Crystal	Symmetry	Case	Functional	Average DOS within approximately ±0.2 eV of the Fermi level [states/eV per atom]	DOS spin polarization near EF [%]	Highest spin magnetic moment among all atomic sites [μ_B]
Fe2Co2N	P4/mmm	-3.6% biaxial strain in the (001) plane	WC	1.026	-32.74	1.968
VMnAs	P4/nmm, No. 129	-	DFT (PBE)	1.078	-3.36	2.548